[r²SCAN] In-Zn-O in the amorphous phase (In:Zn at. ratio 1:3), O atom (bonded to 1 In and 3 Zn; 2.52 Å from the defect) at an O vacancy holding one H (charge -1; as H on metal; the missing O was bonded to 2 In and 2 Zn; nearest metals Zn at 2.1 Å, In at 2.2 Å, In at 2.3 Å, Zn at 2.8 Å and Zn at 3.0 Å) (remark: such values missed their lab check; a learned potential made the glass; it may ionize in a larger cell; metals trap two of the electrons, and in HSE06 such forms are almost never as stable as charge +1): ¹⁷O quadrupolar coupling constant C_Q = 2.22 MHz, asymmetry parameter η of the electric field gradient tensor = 0.42
[HSE] V_O–2H complex near the interface of a-La2O3 on a-SiO2, 6.0 Å into the amorphous SiO2 from interface 1 (remark: one site in one model; the passivant doesn't stay bonded at the defect; the defect moves or rebonds away from this site; its rebonding leaves an atom further out short of a bond): integrated spin density in charge state +3 = 1 μ_B, largest local magnetic moment by Hirshfeld analysis, on Si, charge state +3 = 0.65 μ_B
[ωB97X-D3(BJ)] the gas-phase oxidative addition Mo(CH2CHCHCH2)2 + NH3 → MoH(CH2CHCHCH2)2(NH2): N···H distance for the cleaved bond in the product = 2.85 angstrom, MBO of the broken N–H bond in the product = 0.00, new Mo–N bond length in the product = 1.97 angstrom, Mayer bond order (MBO) of the newly formed Mo–N bond in the product = 1.13, new Mo–H bond length in the product = 1.68 angstrom, Mayer bond order (MBO) of the newly formed Mo–H bond in the product = 0.86
[r2SCAN-D4//ωB97X-D3(BJ)] homogeneous gas-phase protolytic reaction between RuO(OH)2F2 and H2O producing RuO(OH)3F and HF (remark: the same calculation in ωB97M-V missed its lab check on transition metals' reaction enthalpies): enthalpy of reaction at 298 K = -17.8 kJ/mol
[HSE] N on O's site near the interface of SiO2 on the polar faces of Al0.25Ga0.75N, 1.2 Å into the amorphous SiO2 from interface 2, the N face, (000-1), of Al0.25Ga0.75N against SiO2, at a site bonded to 2 Si (remark: one site in one model; shallow levels aren't counted; includes a wider rearrangement of the stack): equilibrium charge state with EF = E_VBM of Al0.25Ga0.75N = 2 e, charge state with the lowest formation energy for EF at the CBM of Al0.25Ga0.75N = -1 e
[LDA on r2SCAN+rVV10 geometries] short-circuited W(110)/Hf0.5Zr0.5O2(001)/W(110) capacitor with a polar Pca2_1 film, 8 cation planes thick, ordered alloy, at -2% biaxial strain, bcc W strained to fit the film, abrupt single-domain model, polarization counted from cubic fluorite (remark: not checked against measurements): out-of-plane electric field E_film (negative if opposed to the polarization P) = 2.0 MV/cm
[HSE06 ΔSCF on r2SCAN+rVV10 geometries] β-Si3N4(0001) with 6.0 NH2 and 6.0 NH per nm², C atom (in C5H7O2, which has no bond to the surface; bonded to 3 H and C; one of 2 alike) of reacted acetylacetone (enol) (split into C5H7O2 (with no bond to the surface) and H (on N)), coverage 0.67 per nm² (remark: not checked against measurements; other products may be lower): core-level shift of C 1s with respect to the C bonded to 3 H and C in gaseous acetylacetone, averaged over 2 such atoms = -2.14 eV
[optB88-vdW//rev-vdW-DF2] reaction SiH3N(CH3)2* → N(CH3)2* + SiH3* on Si-terminated MnP-type RhSi(011) (b < a < c) with 12.6 Si per nm² preadsorbed, 1.58 nm² cell (remark: the same calculation in rev-vdW-DF2 missed its lab check on clean surfaces' barriers; the surface itself rearranges; the search may have missed a lower arrangement of the layer; DFT didn't follow the whole path; it binds differently on the clean surface): ΔΔE_TS (covered − clean, each vs. gas phase) = 0.58 eV
[r²SCAN] NbSi2 in P6222, hexagonal, interstitial Cr (remark: not checked against measurements): heat of solution of Cr from bulk chromium = 2.96 eV
[HSE06 ΔSCF] monoclinic HfO2(001) film on an amorphous SiO2 substrate, Hf atom (bonded to 5 O at 2.07 to 2.31 Å and 1 Hf at 3.16 Å; 1.8 Å from the defect's centre; 1.6 Å into the monoclinic HfO2 from the interface) at an O vacancy (charge -1; spin moment 1 μB; 0.8 Å into the monoclinic HfO2 from the interface) in a stack (remark: atoms' shifts narrowly missed their lab check; one small model of the interface; the mean of any spin-split line; the frozen core made Hf's shifts 21% too large in test molecules): ΔBE of Hf 4f (reference: mean line inside monoclinic HfO2, defect absent) = -1.92 eV
[PBEsol ΔSCF on r2SCAN+rVV10 geometries] adsorbate-free Ta (110) facet, C atom (in CO; bonded to O, and to 3 Ta of the surface) of the adsorbed product of the step W(CO)5* → W(CO)4* + CO* (earlier: W(CO)6 dissociates at its bond to CO), coverage 0.81 per nm² (remark: its lab check passed, but had no case like this; the product may have lower forms): C 1s binding energy (referenced to the Fermi level, calibrated to one measured line) = 284.10 eV
[ωB97M-V/C-PCM//B3LYP-D4] aqueous cleavage of the Hf-N bond of Hf(NH2)3-NHHf(NH2)3 (a cluster model of a nitrogen-rich nitride of Hf) by H2O2 (keeping its O-O bond), 3 further explicit waters, etchant at 1 mol/L, a path on which the metal first binds the new group (remark: this method missed its lab check; includes the metal's uptake of water; the metal may hold too few waters; forms with a further bridge, which can be much lower, were left out): ΔG(separated reactants → TS2) at 25 °C (H transfer) = -403.2 kJ/mol
[HSE06 on r2SCAN geometries] amorphous In-Ga-Zn oxide (In:Ga:Zn = 1:2:1), O atom (bonded to 1 Ga and 3 Zn at 1.92 to 2.01 Å), defect-free, quenched sample 5 (remark: such values missed their lab check; a learned potential made the glass): ¹⁷O quadrupolar coupling constant C_Q = 2.35 MHz
[r²SCAN] a Si vacancy near the interface of SiO2 on relaxed Si0.25Ge0.75(001), 1.0 Å into the Si0.25Ge0.75 from interface 1, at a site bonded to 1 Ge + 1 O + 2 Si (remark: one site in one model; shallow levels aren't counted; a nearby site is lower; a lower state of another sort isn't counted; includes a wider rearrangement of the stack; its rebonding leaves an atom further out short of a bond): equilibrium charge state with EF = E_VBM of Si0.25Ge0.75 = 0.00 e, charge state with the lowest formation energy for EF at the CBM of Si0.25Ge0.75 = -2 e
[r2SCAN on r2SCAN+rVV10 geometries] (101) surface of α-cristobalite SiO2 bearing 2.4 trimethylsiloxy and 2.4 OH groups per square nanometer, intact adsorbed NH3, coverage 0.61 per nm² (remark: one of several forms of this termination): adsorbate-induced vacuum level shift relative to the adsorbate-free surface = -0.23 eV
[r²SCAN] Ta5N6 in P63/mcm, hexagonal, interstitial Ni: Bader charge on Ni = 0.49 e, magnetic moment on the Ni atom = 0 μ_B, trace of the relaxation volume tensor = 5.2 Å^3, d_min(Ni-N) = 1.90 angstrom